Calculated properties

- Ti4Ta7Mn (space group P4/mmm), double counting: fixed, bands: r2scan, kelvin: 600: r²SCAN+DMFT at 600 K with a fixed double counting magnetic ions' share of the states at the poorer edge of the gap by DMFT, taken as 0 if there is no gap or a wide band sets it 0.00 %
- CdAlSbSe (space group R3m, #160): HSE06, with r²SCAN's spin-orbit correction theoretical band gap in the cell 1.08 eV
- Bi₂ZnZrO₆ (space group P2₁/c, #14): r²SCAN+rVV10 energy of formation -2.10 eV/atom
- MgNiZrO₄ (space group P1, #1): r²SCAN+U (remark: the magnetic order is undecided) net moment 0.29 μB/atom